When Mo substituting for Ta in NbTaLi₂O₆ (space group R3) (1 in 4) is calculated with WC (remark: doubtful: it includes the strain energy of another functional's geometry), the ΔE_sub is 3.94 eV.

We ran PET-OMat-S+D3(BJ) (machine-learned potential) on I substituting for S (next to 3 In) in InGa3Se2S2 (space group P3m1) (1 in 8) and found that its ΔE_sub is 0.86 eV.

We ran DFT-r2SCAN on As substituting for Ge (site 2 of 2) in GeSi6 (space group Cm) (1 in 6) and found that its ΔE_sub is 0.59 eV.

When N substituting for O (next to 1 Hf and 1 Zr) in HfZr3O8 (space group I-42m) (1 in 16) is calculated with DFT-r2SCAN (remark: doubtful: it includes the strain energy of another functional's geometry), the ΔE_sub is 5.66 eV.

We ran DFT (LDA) on Bi substituting for Sn (site 1 of 2) in SnK₂GeSb₂ (space group P3m1) (1 in 8) (remark: doubtful: it includes the strain energy of another functional's geometry) and found that its ΔE_sub is 0.58 eV.

When B substituting for C (next to 3 Ti and 3 Zr) in ZrTi2C3 (space group P-3m1) (1 in 12) is calculated with SCAN (remark: doubtful: it includes the strain energy of another functional's geometry), the ΔE_sub is 1.35 eV.

When In substituting for Si (site 6 of 6) in ordered Si₀.₅Ge₀.₅ (space group P1) (1 in 24) is calculated with DFT-PBEsol (remark: doubtful: it includes the strain energy of another functional's geometry), the ΔE_sub is 0.83 eV.

We ran rev-vdW-DF2 on Zn substituting for Al in Al₂Ga₄P₅N (space group C2) (1 in 6) (remark: doubtful: it includes the strain energy of another functional's geometry) and found that its ΔE_sub is 1.75 eV.

We ran PBE+D3(BJ) on S substituting for Se (site 2 of 5) in ordered MoSe₁.₂₅Te₀.₇₅ (space group P3m1) (1 in 15) and found that its ΔE_sub is -0.44 eV.

We ran DFT-PBEsol on Ge substituting for Ga in Ga₂Te₅ (space group I4/m) (1 in 8) and found that its ΔE_sub is 1.05 eV.

We ran PET-OMat-S (machine-learned potential) on In substituting for Al in 3C-AlN (1 in 27) and found that its ΔE_sub is 3.60 eV.

When Sb substituting for Pt in a sheet of PtSe₂ (1 in 12) is calculated with DFT-r2SCAN, the ΔE_sub is 1.07 eV.

When Se substituting for Cl in Bi₂LuO₄Cl (space group P4/mmm) (1 in 4) is calculated with DFT-PBE, the ΔE_sub is 2.51 eV.

We ran DFT-PBE on Se substituting for Cl in NaCl (1 in 16) and found that its ΔE_sub is 3.47 eV.

We ran DFT-PBEsol on Sb substituting for Pb (site 3 of 3) in Pb6SeTe5 (space group P-3m1) (1 in 18) and found that its ΔE_sub is 1.21 eV.

We ran optB86b-vdW on Si substituting for Sb (site 5 of 5) in BiSb₅Se₃Te₆ (space group P1) (1 in 10) (remark: doubtful: it includes the strain energy of another functional's geometry) and found that its ΔE_sub is 0.91 eV.

We ran SevenNet-l3i5 (machine-learned potential) on N substituting for O (next to 4 Mg and 2 Zn) in ZnMg₅O₆ (space group C2/m) (1 in 12) and found that its ΔE_sub is 4.99 eV.

We ran DFT (LDA) on Si substituting for B (site 1 of 4) in B₁₂AsP (space group R3m) (1 in 48) (remark: doubtful: it includes the strain energy of another functional's geometry) and found that its ΔE_sub is 3.92 eV.

When Cu substituting for Ni in Fe3Co2Ni (space group P4/mmm) (1 in 4) is calculated with DFT-PBE, the ΔE_sub is 0.39 eV.

When Cd substituting for Ga in ScCu2GaO4 (space group P-3m1) (1 in 4) is calculated with r²SCAN+D3(BJ), the ΔE_sub is 2.54 eV.

We ran PBE+D3(BJ) on Ta substituting for Mo (site 4 of 4) in ordered MoS₁.₂₅Te₀.₇₅ (space group P3m1) (1 in 16) and found that its ΔE_sub is -0.06 eV.

We ran DFT-PBE on Sb substituting for Ge in HfGeO₄ (space group I4₁/a) (1 in 4) (remark: doubtful) and found that its ΔE_sub is 2.52 eV.

When Bi substituting for Nb in NbWS4 (space group P-6m2) (1 in 4) is calculated with PET-OMat-S (machine-learned potential) (remark: doubtful: it includes the strain energy of another functional's geometry), the ΔE_sub is 5.35 eV.

We ran rSCAN on Sb substituting for Cd in CdZn2S3 (space group P3m1) (1 in 4) (remark: doubtful: it includes the strain energy of another functional's geometry) and found that its ΔE_sub is 3.19 eV.